Computed values

SeTeTh [Pnma] was studied in r²SCAN, where its volume equals 28.4 Å³/atom.
zinc aluminum oxide (Zn5Al18O32) [Cmm2] was studied in HSE, where its crystallographic density D_x equals 4.25 g/cm3 and its energy relative to competing phases equals 36 meV per atom.
AsBiO5Si [P21] was studied in HSE, where its calculated band gap E_g equals 4.99 eV.
Mn16TeS15 [I-43m] was studied in HSE, where its heat of formation equals -1.17 eV atom⁻¹.
thorium telluride (ThTe4) [P4/nbm] (elements: metals) was studied in r²SCAN+rVV10, where its lowest E_f (antisite pair) equals 3.01 eV.
Within r²SCAN, the (31-3) facet of Pd5Tl3 intermetallic [C2/c] is found to have a surface energy σ of 0.98 J/m^2.
Within r²SCAN+rVV10, the (100) facet of vanadium technetium antimonide (VTc2Sb) [Fm-3m] is found to have a work function of 4.58 eV.
Within r²SCAN, the (010) surface of orthorhombic CoTe2 [Pnnm] is found to have a work function of 4.66 eV.